DFT-PBEsol predicts that Li3NaSe2 (P-4m2) (with the lattice vectors of NaLi3Te2) has a calculated direct band gap of 2.108 eV.